DFT results

Compound & System & Method & Remark & ¹⁷O quadrupolar coupling constant C_Q [MHz] \\
\hline
InGaZnO4 in the amorphous state & O atom (bonded to 2 In, 1 Ga and 1 Zn; 2.61 Å from the defect) at interstitial H (charge -1; as H on metal; nearest metals Zn at 1.6 Å, Ga at 1.7 Å, Zn at 3.0 Å, Zn at 3.2 Å and Ga at 3.3 Å) & LAK on r2SCAN geometries & such values missed their lab check; a learned potential made the glass; usually not the lowest form at this charge & 1.89 \\